{"formula": "BBr3", "sg": "P63/m", "case": "at 4 GPa", "xc": "HSE06+D3", "computed direct band gap [eV]": 4.700}